Simulation summary

[EV93] Zn3GaAl12 (P4/mmm, no. 123), neutral V_{Zn} (site 1 of 2), 32-atom cell: DOS near EF (about ±0.4 eV) = 0.393 states/eV per atom
[HSE03+SOC] ZrNi2Cu (I4/mmm, no. 139): DOS near EF (about ±0.2 eV) = 0.344 states/eV per atom, avg. Fermi velocity vF = 5.430 10⁵ m/s
[r²SCAN] Ti4WMn5 (P4/mmm) (remark: doubtful: it includes the strain energy of another functional's geometry): formation energy = -0.08 eV per atom
[HISS] TiV2Se6 (C2/m, no. 12) (remark: doubtful: the cells may be in different spin or electronic states, so their differences needn't come from the stated change): net spin moment = 0.29 Bohr magnetons per atom
[r²SCAN] ordered Ba1.5Sr0.5NiBiO6 (P-4m2, no. 115): theoretical density = 7.577 g/cm^3, average nearest-neighbor distance = 2.137 Å, a-axis length = 5.752 Å, unit-cell edge length c = 8.127 Å, average bond length from Ba to its 12 closest atoms = 2.888 Å, average bond length from Sr to its 12 closest atoms = 2.844 Å
[PBEsol+D3] ordered Cu2Sn0.5Si0.5SeTe2 (Cm, no. 8): volume = 24.2 Å^3/atom
[r²SCAN] TiNb2(001) surface (Cmcm, no. 63), 7.1 Å film: average nearest-neighbor distance = 2.696 Å, film thickness (nucleus to nucleus) = 4.700 Å, shortest interatomic distance d_min = 2.623 Å
[GGA-PBEsol] TiRuP(10-10) surface (P-62m, no. 189), 10.7 Å film: DOS near EF (about ±0.2 eV) = 0.829 states/eV per atom
[HSE12] Hf3Zr4VN8 (R-3m), neutral Zr vacancy (site 2 of 2), 32-atom cell: M_tot per cell = 5.388 μB, maximum local spin moment = 2.135 μB
[GGA-PBEsol] Sr2Zn6Ga3, film, in (10-10) orientation,, about 13 Å thick (on the ordered crystal's own axes): vacuum work function = 3.27 eV
[HSE] LiCaMgSiN3 (C2/m, no. 12): volume = 11.6 Å^3/atom
[optB86b-vdW] Nb6SnS8 (P-3, no. 147), O_{S} (6-fold site), 1 in 16: DOS near EF (about ±0.4 eV) = 0.364 states/eV per atom
[GGA-PBEsol] D019 Fe3Sn (P63/mmc): DOS near EF (about ±0.4 eV) = 0.765 states/eV per atom, spin polarization near EF = -23.90 %, maximum local spin moment = 2.239 μB [experimental value: ordered moment 2.27 μB (D0_19, for Fe, 77 K)]
[r²SCAN] Sc5Ga2Si (Fmmm), neutral Ga interstitial, 32-atom cell: maximum change in position of a host atom = 1.084 Å
[HSE] ScIrCoB2 (I-4m2, no. 119), neutral V_{Co}, 25-atom cell: DOS near EF (about ±0.4 eV) = 0.316 states/eV per atom
[r²SCAN] ScZnIn2 (Cmcm), (001) surface, 7.4 Å film (remark: doubtful): DOS near EF (about ±0.2 eV) = 0.622 states/eV per atom
[r²SCAN] Be12Mo (I4/mmm, no. 139), neutral V_{Mo}, 52-atom cell: DOS near EF (about ±0.4 eV) = 0.165 states/eV per atom
[PET-OMAD-S (machine-learned potential)] AuAsTe (Cm, no. 8): Hill shear modulus = 22.35 GPa, E_VRH = 58.07 GPa, Voigt-Reuss-Hill Poisson ratio ν_VRH = 0.299, longitudinal sound speed in the polycrystalline material = 2.864 km/s, shear sound speed (polycrystalline) = 1.534 km/s, θD from elastic constants = 178.6 K
[GGA-PBEsol] MnFe6Ge (P-6m2, no. 187), neutral Ge_{Fe} (site 2 of 2), 24-atom cell (remark: doubtful): DOS near EF (about ±0.4 eV) = 1.037 states/eV per atom, spin polarization near EF = -13.08 %, M_tot per cell = 13.93 μB, maximum local spin moment = 2.273 μB
[r2SCAN+SOC] Rh3Si (I4/mcm, no. 140): DOS near EF (about ±0.4 eV) = 0.801 states/eV per atom
[HSE] La2Pd2In (P4/mbm, no. 127), Pt_{Pd}, 1 in 12: DOS near EF (about ±0.4 eV) = 0.521 states/eV per atom
[HSE] HfNi4Al3 (R-3m, no. 166), neutral V_{Ni} (next to 5 Al, 3 Hf and 6 Ni), 32-atom cell, from the pure elements (remark: doubtful: it includes the strain energy of another functional's geometry): defect formation enthalpy ΔHf = 0.99 eV
[HSE] Cr3Si (Pm-3n), Mg substituting for Si, 1 in 8: substitution energy E_sub = 4.09 eV
[HSE] BeCu2I4(101) surface (I-42m, no. 121), 10.5 Å film: EA = 2.26 eV